{"formula": "ScInN2", "sg": "P3m1", "case": "(11-20) surface, 5.3 Å film", "xc": "HSEsol", "E_vac − E_CBM [eV]": 3.25}
{"formula": "monoclinic Bi₂Sb₂Se₃Te₃(010) surface", "sg": "Cm", "case": "4.2 Å film", "xc": "HSE06@PBE", "E_vac − E_CBM [eV]": 3.25}
{"formula": "monoclinic BaSeS(010) surface", "sg": "Cc", "case": "7.4 Å film", "xc": "PBE", "E_vac − E_CBM [eV]": 2.70}
{"formula": "hafnium zirconium sulfide (Hf₂ZrS₆)", "case": "ultrathin sheet", "xc": "PBE", "E_vac − E_CBM [eV]": 5.13}